r2SCAN predicts that a (210)-oriented V2P surface (Pnma, No. 62) (top layer P, then V) has an outward relaxation of surface P atoms relative to the slab center of 0.03 Å.